Simulation summary

| Formula | Symmetry | Case | Method | Remark | Isotropic HFCC for ¹³C [MHz] | ¹³C anisotropic hyperfine parameter b (A∥ = a + 2b) [MHz] |
|---|---|---|---|---|---|---|
| 3C-silicon carbide | F-43m, cubic | Be at the Si position (BeSi), 3C polytype, charge 0, spin 1, about C2v symmetry, nucleus: C with 3 Si at 1.87 Å and 1 Be at 2.11 Å, with the most spin, mean of 2 alike | r2SCAN on HSE06 geometries | in a test radical the isotropic part was over 25% off the all-electron value | 41.7 | 20.2 |